DFT results

α-cristobalite SiO2(101) with 4.9 Cl per nm², etch step (*O)SiCl3 + HCl(g) → *OH + SiCl4(g) (HCl breaking the last Si-O back bond; once the site has reacted with 2 HCl), 1.63 nm² cell by transition-state theory on r²SCAN+rVV10 (remark: this method missed its lab check on barriers) -> log10 of the rate of crossing the barrier in s⁻¹ (from the gas at 1 Torr, per free site, 25 °C) -19.4, log10 of the rate of crossing the barrier in s⁻¹ (from the gas at 1 Torr, per free site, 250 °C) -10.2, log10 of the rate of crossing the barrier in s⁻¹ (from the gas at 1 Torr, per free site, 600 °C) -5.3, log10 of the rate constant of crossing the barrier in s⁻¹ (from the adsorbed state, 25 °C) -13.7, log10 of the rate constant of crossing the barrier in s⁻¹ (from the adsorbed state, 250 °C) -3.4
Mg replacing Ga near the interface of an amorphous HfO2 layer on amorphous InGa3Zn2O8, a-InGa3Zn2O8 side, 0.5 Å from interface 2, site with 4 O nearest neighbors by TASK (remark: one site in one model; a metastable level in HSE06; involves a charge at which the stack's own anions bond to each other; the same calculation in HSE06 missed its lab check) -> transition level above valence band of amorphous InGa3Zn2O8 (+1/0) 0.63 eV
SiH2Cl adsorbed on Si-terminated MnP-type RhSi(011) (axes b < a < c) precovered with 4.4 CH2CHCH2 per nm², lateral cell area: 1.58 nm² by rev-vdW-DF2 (remark: the layer rearranges into a higher form than its reference, and a lower one may exist) -> net Bader charge on the adsorbate 0.14 e, work function change on adsorption -0.01 eV, highest harmonic wavenumber of the adsorbate 2175 cm-1
diamond (C), substitutional Co, charge -1, spin 1, about C3v symmetry, nucleus: C with 3 C at 1.49 to 1.52 Å and 1 Co at 1.76 Å, 1.76 Å from the atom with the most spin, mean of 3 alike by PBEsol on HSE06 geometries -> isotropic ¹³C hyperfine coupling a 2.33 MHz, axial ¹³C hyperfine coupling b (A∥ = a + 2b) 10.5 MHz, net spin on the atom (in its Voronoi cell) 0.170 electrons
Nb₁/h-BN monolayer (single adatom) by transition-state theory on r²SCAN+rVV10 (remark: this method missed its lab check on barriers; the search for paths was incomplete; the prefactor is assumed, and may be tenfold off) -> rate per path of hopping in the easiest direction (25 °C) 5.1e+06 s⁻¹, rate per path of hopping in the easiest direction (100 °C) 1.1e+08 s⁻¹, rate per path of hopping in the easiest direction (250 °C) 3.7e+09 s⁻¹, rate per path of hopping in the easiest direction (400 °C) 2.8e+10 s⁻¹
TiBr4 adsorbed on TiN(111) terminated by a NH monolayer that continues the N sublattice, molecular adsorbate, areal density 1.08 nm⁻² by r²SCAN+rVV10 (remark: an idealized termination) -> shortest hydrogen bond (N-H···Br, from the surface's H to the acceptor) 2.65 Å, largest change in Br-Ti bond length on adsorption 0.096 Å
polar orthorhombic (Pca21) Hf0.5Zr0.5O2 with Sn on 6.25% of the cation sites, (111) film at -2% biaxial strain, one quasi-random Hf15Zr15Sn2O64 cell, lowest unconstrained path found for polarization reversal in 32 formula units by HSE06 on r²SCAN+rVV10 geometries (remark: not checked against measurements) -> switching barrier 28.9 meV per formula unit
Si(111), with one Cl on each top Si atom, one impact of a neutral 25 eV Ar atom, incident along the normal, on a line that passes 1.72 Å from Cl 2.1 Å above the top and 1.72 Å from Si at the top, slab at 0 K, depths below the host's highest atom, negative above it by r²SCAN molecular dynamics (remark: one trajectory, not a mean) -> gain in potential energy (at 1.2 fs) -0.02 eV, gain in potential energy (at 7.1 fs) 0.04 eV, gain in potential energy (at 13 fs) 0.61 eV, gain in potential energy (at 19.1 fs) 2.86 eV, gain in potential energy (at 25.7 fs) 5.89 eV, gain in potential energy (at 32.9 fs) 5.52 eV
interstitial O near the interface of amorphous HfO2 on amorphous SiO2, 3.4 Å into the amorphous HfO2 from interface 2, bonded to 2 O at charge +2, bonded to 4 Hf at charge -2 by TASK (remark: one site in one model; includes a wider rearrangement of the stack; the defect moves or rebonds away from this site; the same calculation in HSE06 missed its lab check) -> transition level above valence band of amorphous HfO2 (0/-2) 1.30 eV
clean RuO2(110) surface, ordered monolayer of the phosphonic acid C18H39O3P (R-PO(OH)2 → RPO3H* + H*, R = octadecyl, H* on a surface anion), 5.1 molecules/nm², 2 per cell by r²SCAN+rVV10 on rev-vdW-DF2 geometries (remark: this kind of calculation missed its lab check; r2SCAN+rVV10's magnetism here may be an artefact; such changes were mostly too negative; not every molecule is bonded to the surface; protons moved, so the layer isn't quite the equation's product; without spin, though the layer may be magnetic) -> change in work function on coating -0.69 eV
amorphous In-Zn oxide (In:Zn = 2:1), In atom (neighbours O at 2.06, 2.09, 2.11, 2.20, 2.35 and 2.35 Å; nearest metal In at 2.99 Å; 2.77 Å from the defect) at interstitial H (charge +1; as a hydroxyl; nearest metals Zn at 2.4 Å, In at 2.8 Å, In at 2.8 Å, In at 2.9 Å and In at 3.2 Å) by r2SCAN meta-GGA (remark: such values missed their lab check, which had only other elements; a learned potential made the glass) -> quadrupole coupling C_Q of ¹¹⁵In -231 MHz, field-gradient asymmetry η 0.40
a-Ga-Zn-O (cation ratio Ga:Zn = 1:5), O atom (bonded to 1 Ga and 2 Zn; 2.92 Å from the defect) at interstitial H (charge +1; as a hydroxyl; nearest metals Zn at 2.4 Å, Ga at 2.5 Å, Zn at 2.6 Å, Ga at 2.6 Å and Zn at 2.8 Å) by r2SCAN meta-GGA (remark: such values missed their lab check; a learned potential made the glass) -> quadrupole coupling C_Q of ¹⁷O -3.63 MHz, field-gradient asymmetry η 0.81